[r2SCAN+rVV10] cubic HfO2 (111)/orthorhombic Zn2SnO4 (101) [spinel (111)] interface: work of separation = 0.897 J m⁻², minimum interfacial distance = 1.86 Å, dipole-induced potential shift at the interface = -0.721 eV
[r2SCAN+rVV10] Pt (001)/Hf-terminated orthorhombic perovskite-structured SrHfO3 (101): interface distance d_int = 2.16 Å
[r2SCAN+rVV10] P63/mmc WSe2(0001) on P-4m2 CdZnTe2(100) [zincblende (110)]: work of separation = 0.218 J m⁻², minimum interfacial distance = 3.50 Å, dipole-induced potential shift at the interface = -0.0339 eV
[r2SCAN+rVV10 with HSE06 band edges] ferroelectric orthorhombic HfO2 (110)/cubic CdS (110) junction: Ev(HfO2) - Ev(CdS) = -1.39 eV, Ec(HfO2) - Ec(CdS) = 2.54 eV
[HSE06 with spin–orbit coupling] junction between InxGa1−xAs (x = 0.75) and InP on a (001) AlAs0.25Sb0.75 substrate: Ec(InP) - Ec(In0.75Ga0.25As) = 0.457 eV, Ev(In0.75Ga0.25As) - Ev(InP) = 0.318 eV, computed Eg(In0.75Ga0.25As) = 0.319 eV, computed Eg(InP) = 1.09 eV
[r2SCAN+rVV10 with HSE06 band edges] cubic CaTe (100) with a B2 TiTc (100) overlayer (remark: this method failed a lab check: a barrier's change between two metals on one substrate): φBn = 0.314 eV, φBp = 1.71 eV
[r2SCAN+rVV10] cubic ZnS (110)/pyrite-type RuTe2 (110) interface: work of separation = 0.676 J m⁻², minimum interfacial distance = 2.52 Å, dipole-induced potential shift at the interface = 0.518 eV
[DFT-r2SCAN] TaW3 intermetallic (Fm-3m, no. 225), (211) surface plane: work function = 4.18 eV
[r2SCAN+rVV10] Fm-3m CaF2(111) on Cmcm La3TaO7(110): work of separation = 0.907 J m⁻², minimum interfacial distance = 2.22 Å, dipole-induced potential shift at the interface = 1.31 eV
[DFT-r2SCAN] Na4Mg3CdZn4Al4S16 (I-4): computed band gap = 3.21 eV
[r2SCAN+rVV10] Fm-3m SrF2(110) on Pnma ScAlO3(001), fit 2: work of separation = 1.07 J m⁻², minimum interfacial distance = 2.01 Å, dipole-induced potential shift at the interface = -2.24 eV
[r2SCAN+rVV10] fcc Cu (100)/orthorhombic YAlO3 (001) interface, coincidence cell 4: minimum interfacial distance = 1.97 Å, dipole-induced potential shift at the interface = 1.00 eV
[DFT-r2SCAN] B1 ZrC: net spin moment = 0.00 Bohr magnetons per atom
[r2SCAN+rVV10 with HSE06 band edges] I-42d AgInS2(101) on I-42d CuInSe2(101): Ev(AgInS2) - Ev(CuInSe2) = -0.624 eV, Ec(AgInS2) - Ec(CuInSe2) = 0.0879 eV
[HSE06 with spin–orbit coupling] In0.75Al0.25As0.75Sb0.25/InAs0.75Sb0.25 on InAs(001): Ec(InAs0.75Sb0.25) - Ec(In0.75Al0.25As0.75Sb0.25) = -0.307 eV, Ev(In0.75Al0.25As0.75Sb0.25) - Ev(InAs0.75Sb0.25) = -0.184 eV, computed Eg(In0.75Al0.25As0.75Sb0.25) = 0.554 eV, computed Eg(InAs0.75Sb0.25) = 0.0625 eV
[r2SCAN+rVV10] hexagonal PbI2 (0001) [4H polytype]/tetragonal SnO (001) interface: work of separation = 0.202 J m⁻², minimum interfacial distance = 4.13 Å, dipole-induced potential shift at the interface = -0.0420 eV
[HSE06 with spin–orbit coupling] junction between Si1−xGex (x = 0.46875) and Si1−xGex (x = 0.03125) on a (001) Si substrate: Ec(Si0.96875Ge0.03125) - Ec(Si0.53125Ge0.46875) = -0.157 eV, Ev(Si0.53125Ge0.46875) - Ev(Si0.96875Ge0.03125) = 0.455 eV, computed Eg(Si0.53125Ge0.46875) = 0.799 eV, computed Eg(Si0.96875Ge0.03125) = 1.10 eV
[HSE06 with spin–orbit coupling] junction between In0.0625Ga0.9375As0.25Sb0.75 and AlAs on a (001) In0.375Al0.625As substrate: Ec(AlAs) - Ec(In0.0625Ga0.9375As0.25Sb0.75) = -0.0504 eV, Ev(In0.0625Ga0.9375As0.25Sb0.75) - Ev(AlAs) = 1.24 eV, computed Eg(In0.0625Ga0.9375As0.25Sb0.75) = 0.545 eV, computed Eg(AlAs) = 1.74 eV
[r2SCAN+rVV10] L21 Co2FeAl (110)/orthorhombic Sr2Ta2O7 (010) interface: minimum interfacial distance = 1.96 Å, dipole-induced potential shift at the interface = 1.61 eV
[r2SCAN+rVV10] cubic FeCo (110)/orthorhombic LaGaO3 (100) interface: minimum interfacial distance = 2.00 Å, dipole-induced potential shift at the interface = 1.32 eV
[r2SCAN+rVV10] cubic ScSe (100)/antifluorite Na2O (111) interface: minimum interfacial distance = 1.88 Å, dipole-induced potential shift at the interface = 1.53 eV
[r2SCAN+rVV10 with HSE06 band edges] monoclinic Nb2O5 (100)/monoclinic ZrSe3 (001) junction: Ev(Nb2O5) - Ev(ZrSe3) = -2.71 eV, Ec(Nb2O5) - Ec(ZrSe3) = 0.455 eV
[r2SCAN+rVV10] hexagonal Ti (0001)/cubic SrF2 (111) interface: minimum interfacial distance = 2.13 Å, dipole-induced potential shift at the interface = 2.69 eV
[r2SCAN+rVV10 with HSE06 band edges] orthorhombic AlGaN2 (100) [wurtzite (11-20)] with a tetragonal TiAl3 (112) overlayer (remark: this method failed a lab check: a barrier's change between two metals on one substrate): φBn = 1.63 eV, φBp = 2.75 eV